When H$_{\mathrm{Se}}$ in wurtzite cadmium selenide is calculated with DD-RSH-CAM, the d$_{NN}$(H–Cd) at q = +1 is 1.95 Å and the H off-site displacement, q = +1 is 0.78 Å.